DFT results

HSE06 predicts that N-on-O substitutional defect near the amorphous HfO2/amorphous InGaZn4O7 heterointerface (site in the amorphous InGaZn4O7 film, 4.0 Å off interface 2, bonds to 1 gallium and 2 zinc) (remark: one site in one model; a metastable level; the glass itself may hold the carrier; not converged with the cell's size; this method missed its lab check; includes rebonding) has an ε_vert(+3→+2) − E_VBM(a-InGaZn4O7) of 2.74 eV, a Franck-Condon shift in the final state of the +3 → +2 charge transition of 1.77 eV and a configuration-coordinate difference ΔQ between the +3 and +2 charge states of 11.6 amu^½ Å.